DFT results

Q: What does DFT-HSE06 give for Mg₂Zn₃S₄Te [R3m, no. 160]?
A: The theoretical lowest direct bandgap is 1.158 eV and the median of the optical transition energies is 6.954 eV.

Task: estimate the HSE12 result for the zirconium aluminum oxide Zr₃AlO [Cmcm, no. 63] (+0.5% (001) biaxial strain).
Answer: V/N 17.1 Å3/atom

Q: What does rMS-RPBEl give for Hf₄C₃S [Cmmm, no. 65]?
A: The formation energy from the elements is -1.05 eV/atom.

Task: estimate the DFT-PBEsol result for AgCuTeO₄ [I4̄, no. 82].
Answer: V/N 14.6 Å3/atom

Task: estimate the DFT-PBEsol result for Al₂GeSe [I4̄2d, no. 122] (-2.4% biaxial strain in (001), no Poisson relaxation).
Answer: theoretical lowest direct bandgap 1.254 eV

Task: estimate the DFT-PBEsol result for Pb₇S₃SeTe₃ [R3m, no. 160] (-1.5% (101̄0) biaxial strain).
Answer: energy difference ΔE with respect to the unstrained lattice 3.446 meV/atom and average of the two in-plane principal stresses (tension taken as positive) -1.259 GPa

Q: What does DFT-r2SCAN give for the lead chromium fluoride PbCrF₄ [C2/m, no. 12]?
A: The effective mass of electrons is 1.21 m_0.

Task: estimate the DFT-HSE06 result for the sodium thorium antimonide Na₂ThSb₂ [P3̄m1, no. 164].
Answer: mass density 5.492 g/cm3, ⟨dNN⟩ 3.098 Å, lattice parameter a 4.754 Å, c 8.054 Å and average Sb-site bond length (7 nearest neighbors) 3.169 Å

Task: estimate the DFT-PBEsol result for the Li-Lu-Ni-Pb compound LiLuNiPb [F4̄3m, no. 216].
Answer: V/N 16.9 Å3/atom

Q: What does PBEsol+SOC give for the Ru-Fe-Al compound Ru₂FeAl [Fm3̄m, no. 225] (remark: not the ground state)?
A: The mean density of states in a window of roughly ±0.2 eV centred on EF is 0.705 states/eV per atom, the maximum atom-resolved spin moment is 2.603 μB and the magnitude of the largest atomic orbital magnetic moment is 0.076 μB.

Q: What does DFT-PBEsol give for the Zr-Co-Cu compound Zr₃Co₂Cu₃ [P6̄2m, no. 189] ([0001] axis strained uniaxially by -1.5%)?
A: The V/N is 15.2 Å3/atom.

Task: estimate the HSE06+D3(BJ) result for Bi₂S₂Se [R3̄m, no. 166] (remark: doubtful: it includes the strain energy of another functional's geometry).
Answer: formation energy from the elements -0.42 eV/atom

Q: What does DFT-HSE06 give for the Fe-Au compound Fe₈Au [Immm, no. 71] (treated as non-magnetic) (remark: doubtful: it includes the strain energy of another functional's geometry)?
A: The energy relative to the ferromagnetically initialized state is 2065 meV per Fe atom.

Q: What does DFT-PBEsol give for In₃Al₅P₆As₂ [R3m, no. 160] (cell parameters taken from In₃Ga₅P₆As₂)?
A: The theoretical lowest direct bandgap is 0.913 eV.

Task: estimate the DFT-r2SCAN result for BaCa₂Zn₂CdSn [R3m, no. 160].
Answer: elastic tensor component C33 34.89 GPa, elastic tensor component C44 18.99 GPa, νH 0.258, longitudinal sound velocity vl (polycrystalline) 3.453 km/s, speed of sound (shear waves, polycrystal) 1.971 km/s and Debye temperature (elastic) 211.9 K

Q: What does MS2 give for Cs2PbHgCl6 [Fm-3m] (-1.2% uniaxial strain along [111])?
A: The directionally averaged hole effective mass (harmonic mean) is 0.482 m_0.

Task: estimate the DFT-PBEsol result for the titanium nickel boride TiNiB [P3̄m1, no. 164].
Answer: mean density of states in a window of roughly ±0.2 eV centred on EF 0.576 states/eV per atom

Task: estimate the optB88-vdW result for the Ca-Rh compound Ca₂Rh [Fm3̄m, no. 225].
Answer: formation energy from the elements -0.39 eV/atom

Q: What does PET-OMat-S (machine-learned potential) give for the indium tin antimonide InSnSb [I4mm, no. 107]?
A: The formation energy from the elements is 0.06 eV/atom.

Task: estimate the vdW-DF3-opt1 result for the yttrium palladium silicide Y₂Pd₅Si₂ [P4/mmm, no. 123].
Answer: mean density of states in a window of roughly ±0.2 eV centred on EF 0.331 states/eV per atom

Task: estimate the DFT-PBEsol result for NbW7 [P4/mmm] (at 16 GPa).
Answer: mean density of states in a window of roughly ±0.2 eV centred on EF 0.370 states/eV per atom

Task: estimate the PBEsol+SOC result for the potassium gadolinium oxide KGdO₂ [R3̄m, no. 166].
Answer: maximum atom-resolved spin moment 6.730 μB and magnitude of the largest atomic orbital magnetic moment 0.019 μB

Task: estimate the AM05 result for Hf2ScN [R3m].
Answer: mean density of states in a window of roughly ±0.2 eV centred on EF 0.822 states/eV per atom and mean Fermi velocity ⟨vF⟩ 2.294 10⁵ m/s

Q: What does DFT-PBEsol give for the Fe-Co-Ni compound Fe₅Co₂Ni [R3m, no. 160] (+3.6% biaxial strain in (0001), no Poisson relaxation)?
A: The mean density of states in a window of roughly ±0.2 eV centred on EF is 1.066 states/eV per atom, the spin polarization near EF is -67.95 %, the maximum atom-resolved spin moment is 2.721 μB, the energy difference ΔE with respect to the unstrained lattice is 42.01 meV/atom and the average of the two in-plane principal stresses (tension taken as positive) is 15.42 GPa.

Task: estimate the DFT-r2SCAN result for Y3NbO7 [Cmcm] (+2.4% biaxial strain in the (001) plane).
Answer: directionally averaged hole effective mass (harmonic mean) 1.989 m_0, energy difference ΔE with respect to the unstrained lattice 12.90 meV/atom and average of the two in-plane principal stresses (tension taken as positive) 6.352 GPa

Q: What does DFT-PBEsol give for BaCa₃Mg₄Sb₄H₄ [I4mm, no. 107]?
A: The V/N is 21.4 Å3/atom.

Q: What does MS-B86bl give for the Sc-Ni compound Sc₅Ni [C2/m, no. 12]?
A: The mean density of states in a window of roughly ±0.2 eV centred on EF is 1.321 states/eV per atom.

Q: What does DFT-PBEsol give for InAl₃BAs₅ [R3m, no. 160] (+0.75% [112̄0]/[11̄00] shear strain) (remark: doubtful: the k-mesh, or the interpolation on it, may be too coarse)?
A: The energy difference ΔE with respect to the unstrained lattice is 0.050 meV/atom and the shear stress is 0.169 GPa.

Q: What does DFT-HSE06 give for the strontium platinum arsenide SrPt₂As [I4̄2d, no. 122]?
A: The V/N is 26.6 Å3/atom.

Q: What does DFT-PBEsol give for Sc2Zn5Hg [Amm2]?
A: The mean density of states in a window of roughly ±0.2 eV centred on EF is 0.490 states/eV per atom.

Task: estimate the r²SCAN+D3(BJ) result for the hafnium vanadium tin sulfide HfVSn₂S₈ [P3m1, no. 156] (+1% biaxial strain in (0001), no Poisson relaxation).
Answer: mean density of states in a window of roughly ±0.4 eV centred on EF 0.231 states/eV per atom, spin polarization near EF 87.40 %, maximum atom-resolved spin moment 1.378 μB, energy difference ΔE with respect to the unstrained lattice 1.755 meV/atom and average of the two in-plane principal stresses (tension taken as positive) 1.416 GPa

Task: estimate the DFT-HSE06 result for the sodium strontium iron nitride NaSr₂Fe₂N₃ [C2/c, no. 15] ([100] axis strained uniaxially by -3%).
Answer: magnetic moment per atom 0.00 μB per atom